Simulation summary

r2SCAN+D3(BJ) gives Bi2InO4F (space group C2/m, #12) a lowest optical phonon at the zone centre (negative if imaginary) of 57.34 cm⁻¹, a mean electronic relative permittivity of 5.397 and a long-wavelength refractive index (mean over directions) of 2.323.

MACE-MPA-0 (machine-learned potential) gives Ga2Al3O8 (space group C2/m, #12) a lowest optical phonon at the zone centre (negative if imaginary) of 147.9 cm⁻¹.

PET-OMat-S (machine-learned potential) predicts that InGa4As2Sb3 (space group R3m, #160) (+1.5% uniaxial deformation along [0001], cell otherwise fixed) has a lowest optical phonon at the zone centre (negative if imaginary) of 31.94 cm⁻¹.

PET-OMat-S (machine-learned potential) gives TaTiSi (space group I4/mmm) a lowest optical phonon at the zone centre (negative if imaginary) of 98.25 cm⁻¹.

PET-OMAD-S (machine-learned potential) predicts that AgSbSe (space group Pnma) has a lowest optical phonon at the zone centre (negative if imaginary) of 12.87 cm⁻¹.

PBEsol predicts that CdPb3S3Se (space group Pmmm) has a lowest optical phonon at the zone centre (negative if imaginary) of 23.38 cm⁻¹.

PET-OMat-S (machine-learned potential) gives Cd2HgS2Te (space group Imm2) (+3% biaxial strain in the (010) plane, other dimensions held) a lowest optical phonon at the zone centre (negative if imaginary) of 29.50 cm⁻¹.

HSE06 gives TiGeN2O (space group Cc, #9) a lowest optical phonon at the zone centre (negative if imaginary) of 136.5 cm⁻¹.

r2SCAN gives InGa3P2Bi2 (space group Amm2) a lowest optical phonon at the zone centre (negative if imaginary) of 34.10 cm⁻¹.

MACE-MPA-0 (machine-learned potential) gives BaFe2C2 (space group I4/mmm) (+3% biaxial strain in the (001) plane) a lowest optical phonon at the zone centre (negative if imaginary) of 51.23 cm⁻¹.

PBEsol gives EuAgSeF (space group P4/nmm, #129) (+2% [110] uniaxial strain) a lowest optical phonon at the zone centre (negative if imaginary) of 48.02 cm⁻¹.

r2SCAN predicts that Zn5Cu4 (space group I4/mmm, #139) (P = 8 GPa) has a lowest optical phonon at the zone centre (negative if imaginary) of 106.2 cm⁻¹.

PBEsol predicts that Au2Sb (space group Fm-3m, #225) has a lowest optical phonon at the zone centre (negative if imaginary) of 70.10 cm⁻¹.

LDA gives CaZrO3 (space group R3c) a lowest optical phonon at the zone centre (negative if imaginary) of 186.3 cm⁻¹.

SevenNet-l3i5 (machine-learned potential) gives LiIrSe2 (space group P-3m1, #164) a lowest optical phonon at the zone centre (negative if imaginary) of 103.7 cm⁻¹.

HSE06 gives Ga4NP2Sb (space group P3m1, #156) a lowest optical phonon at the zone centre (negative if imaginary) of 46.18 cm⁻¹.